Calculated properties

Crystal, Space group, Functional, Calculated energy gap [eV]
Te2Y, C2/m, PBEsol, 0.00
InGa3Al4Sb4As4, P1, HSE06, 0.83